r2SCAN molecular dynamics run on initially bare Si(100), with buckled dimers (p(2×2)), then modified (added HCl: 1.7 per nm²), recoil ejection of Cl from the surface, kick along the outward normal to the Cl atom, which has 1 Cl-Si bond to the surface and is outermost, 1.18 nm² cell at 0 K, one trajectory after a recoil of 5.04 eV finished: force on Cl at 10.16 fs (positive back toward the surface) = 2.59 eV/Å, force on Cl at 22.47 fs (positive back toward the surface) = 2.30 eV/Å, force on Cl at 35.67 fs (positive back toward the surface) = 1.85 eV/Å, force on Cl at 55.47 fs (positive back toward the surface) = 0.99 eV/Å, force on Cl at 77.47 fs (positive back toward the surface) = 0.37 eV/Å